Simulation summary

cubic Au$_5$Y in F-43m, neutral Y vacancy (V$_\text{Y}$), 24 atoms per supercell by DFT (PBEsol) → density of states within about 0.4 eV of the Fermi level 0.418 states/eV per atom
tetragonal InAu$_5$Mn in P4/mmm, Ga dopant on an In site (Ga$_\text{In}$), on 1 of 4 sublattice sites by HSE06 hybrid DFT → density of states within about 0.4 eV of the Fermi level 0.289 states/eV per atom, spin polarisation near the Fermi level -10.52 %, net spin moment of the cell 19.27 μB, largest spin moment on one atom 4.635 μB
TaAu4 in I4/mmm, Nb substituting for Ta, 1 in 5 by vdW-DF-C09 → density of states within about 0.4 eV of the Fermi level 0.470 states/eV per atom
hexagonal Ir$_6$WTa in P-6m2, neutral H interstitial defect (H$_\text{i}$), 24 atoms per supercell by r2SCAN+SOC → density of states within about 0.4 eV of the Fermi level 0.439 states/eV per atom
monoclinic Sn$_5$Rh$_3$Y$_2$ in P2$_1$ by MGGAC → density of states within about 0.4 eV of the Fermi level 0.407 states/eV per atom
hexagonal InTi$_4$GeC$_2$ in P-6m2 by r2SCAN+rVV10 → density of states within about 0.4 eV of the Fermi level 0.378 states/eV per atom
hexagonal Bi$_3$Sr$_5$ in P6$_3$/mcm, Pb dopant on a Bi site (Pb$_\text{Bi}$), on 1 of 12 sublattice sites by DFT (PBEsol) → density of states within about 0.4 eV of the Fermi level 0.327 states/eV per atom
tetragonal GaNi$_5$Se$_8$ in I-4m2, neutral Ni interstitial (Ni$_\text{i}$), 28 atoms per supercell by MGGAC → density of states within about 0.4 eV of the Fermi level 0.638 states/eV per atom
orthorhombic AlCr$_4$B$_6$ in Cmmm, Ge dopant on an Al site (Ge$_\text{Al}$), on 1 of 4 sublattice sites by DFT (PBEsol) → density of states within about 0.4 eV of the Fermi level 0.545 states/eV per atom
tetragonal TaTiSb in I4/mmm, neutral Ta on the Ti site (Ta$_\text{Ti}$), 30 atoms per supercell by r2SCAN meta-GGA → density of states within about 0.4 eV of the Fermi level 0.587 states/eV per atom
monoclinic Ta$_2$ZrC$_3$ in C2/c, neutral H interstitial defect (H$_\text{i}$), 36 atoms per supercell by DFT (PBEsol) → density of states within about 0.4 eV of the Fermi level 0.277 states/eV per atom
tetragonal SnCu$_2$MgSe$_4$ in P-42m by HISS (remark: doubtful: the average over energy may be far from the value at the Fermi level itself, and can even change the other way) → density of states within about 0.4 eV of the Fermi level 0.002 states/eV per atom
Cu4TeSe5 in Pmmn, S substituting for Se (next to 4 Cu), 1 in 20 by HSE06 hybrid DFT → density of states within about 0.4 eV of the Fermi level 0.464 states/eV per atom
triclinic ordered Mg$_{0.75}$Zn$_{0.25}$Ga in P-1 by r2SCAN-L → density of states within about 0.4 eV of the Fermi level 0.348 states/eV per atom
hexagonal Zn$_6$Pt$_4$La in P-6m2, Ag dopant on a Zn site (Ag$_\text{Zn}$) (11-fold site), on 1 of 18 sublattice sites by HSE06 hybrid DFT → density of states within about 0.4 eV of the Fermi level 0.316 states/eV per atom
Pt2Cu in P3m1, Au substituting for Cu (next to 3 Cu and 9 Pt), 1 in 12 by r2SCAN meta-GGA → density of states within about 0.4 eV of the Fermi level 0.778 states/eV per atom